r2SCAN+rVV10 run on (2×2)-O/Ru(0001) (0.25 ML, hcp hollow), Ru atom (in C10H9Ru; bonded to 10 C) of the adsorbed product of the step RuCp2 → C10H9Ru* + H* (RuCp2 dissociates at a C-H bond of a ring), areal coverage of 0.99 per square nanometer (remark: the product may have lower forms) finished: shortest bond length Ru-C = 2.15 Å, longest bond length Ru-C = 2.20 Å, height above the adsorbate-free surface's top heavy atom = 2.7 Å
r2SCAN+rVV10 run on bare Mo(110), Ru atom (bonded to 4 C, and to 4 Mo of the surface) of intact adsorbed RuCp2, coverage 0.89 per nm² (remark: partly dissociated, with a bond stretched by over 18%) finished: shortest bond length Ru-C = 2.22 Å, longest bond length Ru-C = 2.40 Å, shortest bond length Ru-Mo (to the surface) = 2.43 Å, longest bond length Ru-Mo (to the surface) = 2.81 Å, height above the adsorbate-free surface's top heavy atom = 1.8 Å
r2SCAN+rVV10 run on Rh(111) (clean surface), Ru atom (bonded to 7 C, and to 3 Rh of the surface) of intact adsorbed Ru(EtCp)2, areal coverage of 1.01 per square nanometer (remark: partly dissociated, with a bond stretched by over 18%) finished: shortest bond length Ru-C = 2.09 Å, longest bond length Ru-C = 2.34 Å, shortest bond length Ru-Rh (to the surface) = 2.53 Å, longest bond length Ru-Rh (to the surface) = 2.98 Å, height above the adsorbate-free surface's top heavy atom = 2.3 Å
r2SCAN+rVV10 run on clean (110) surface of RuAl, Ru atom (bonded to 6 C, and to 2 Al and 2 Ru of the surface) of intact adsorbed (2,4-dimethylpentadienyl)(ethylcyclopentadienyl)ruthenium, areal coverage of 1.00 per square nanometer (remark: partly dissociated, with a bond stretched by over 18%) finished: shortest bond length Ru-C = 2.15 Å, longest bond length Ru-C = 2.48 Å, shortest bond length Ru-Al (to the surface) = 2.57 Å, longest bond length Ru-Al (to the surface) = 2.62 Å, shortest bond length Ru-Ru (to the surface) = 2.76 Å, longest bond length Ru-Ru (to the surface) = 2.88 Å
r2SCAN+rVV10 run on amorphous Al₂O₃ surface with OH at an areal density of 7.2 nm⁻², Ru atom (bonded to 8 C) of intact adsorbed RuCpEt(CO)2, areal coverage of 0.90 per square nanometer (remark: one small patch, and a learned potential made the glass; the surface is metastable, as it has a lower form) finished: shortest bond length Ru-C = 1.83 Å, longest bond length Ru-C = 2.30 Å, height above the adsorbate-free surface's top heavy atom = 1.6 Å
r2SCAN+rVV10 run on α-cristobalite SiO2(101) with 4.9 single silanols per nm², Ru atom (in C7H9Ru; bonded to 5 C, and to 2 O of the surface) of the adsorbed product of the step O-H* + Ru(EtCp)(dmpd) → O-Ru(EtCp)* + Hdmpd (dmpd = 2,4-dimethylpentadienyl), coverage 0.61 per nm² (remark: the product may have lower forms) finished: shortest bond length Ru-C = 2.08 Å, longest bond length Ru-C = 2.14 Å, shortest bond length Ru-O (to the surface) = 2.06 Å, longest bond length Ru-O (to the surface) = 2.31 Å, height above the adsorbate-free surface's top heavy atom = 1.0 Å
r2SCAN+rVV10 run on W(110) (clean surface), Ru atom (bonded to 7 C, and to W of the surface) of intact adsorbed tricarbonyl(2,3-dimethylbutadiene)ruthenium, areal coverage of 0.88 per square nanometer (remark: at best metastable, as a reacted form is lower) finished: shortest bond length Ru-C = 1.99 Å, longest bond length Ru-C = 2.23 Å, bond length Ru-W (to the surface) = 2.73 Å, height above the adsorbate-free surface's top heavy atom = 2.3 Å
r2SCAN+rVV10 run on bare Ir(111), Ru atom (bonded to 6 C, and to 3 Ir of the surface) of intact adsorbed RuCp2, coverage 0.98 per nm² (remark: partly dissociated, with a bond stretched by over 18%; at best metastable, as a reacted form is lower) finished: shortest bond length Ru-C = 2.15 Å, longest bond length Ru-C = 2.25 Å, shortest bond length Ru-Ir (to the surface) = 2.60 Å, longest bond length Ru-Ir (to the surface) = 2.67 Å, height above the adsorbate-free surface's top heavy atom = 2.2 Å